DFT results

| Formula | Case | Method | Remark | Core-level N 1s binding-energy shift (relative to N bonded to 2 C and Zr in gaseous ZrCp(NMe2)3) [eV] |
|---|---|---|---|---|
| OH-terminated amorphous SiO2 (4.1 OH nm⁻²) | N atom (in C7H11NZr; bonded to 2 C and Zr; accepting an H bond from O) of the adsorbed product of the step O-H* + O-Zr(C5H5)(NMe2)2* → (O)2Zr(C5H5)(NMe2)* + HNMe2 (earlier: ZrCp(NMe2)3 binds at O-H and loses NMe2 as HNMe2), coverage 0.69 × 10¹⁴ cm⁻² | PBEsol ΔSCF on r²SCAN+rVV10 geometries | not checked against measurements; one small patch, and a learned potential made the glass; the surface is metastable, as it has a lower form; the product may have lower forms | 0.89 |